Calculated properties

Cu2Pt3Ba (space group P6/mmm) by DFT (r2SCAN) → temperature coefficient of resistivity at 300 K 0.35 % per K, 77 K resistivity 3.7 μΩ-cm, 8 nm wire resistivity at 300 K along the best of three axes 41 μΩ-cm, current-weighted average electron MFP ⟨ℓ⟩ at 300 K 15 nm, τ_Drude (300 K) 20 fs, κe (Wiedemann–Franz, 300 K) 40 W/(m K)
orthorhombic-I ZrO2, at 300 K by DFT (r2SCAN) → force from third-order IFCs as % of that from second-order IFCs at classical thermal displacements 12, % of heat-carrying phonon scattering from 4ph processes 4, percentage contribution of tunneling to thermal conductivity 7
ZnCaBaSb2 (space group Cmc21) by r2SCAN+rVV10 → average vibrational frequency of the barium atoms 78 cm-1, average vibrational frequency of the calcium atoms 171 cm-1, average vibrational frequency of the zinc atoms 117 cm-1, average vibrational frequency of the antimony atoms 105 cm-1
AlSiTe (space group R-3m) by r2SCAN+rVV10 → convex hull distance ΔE_hull 0.0 meV per atom, cohesive energy 3.98 eV atom⁻¹, theoretical density 3.73 g/cm3, heat of formation with spin-orbit effects included -0.288 eV atom⁻¹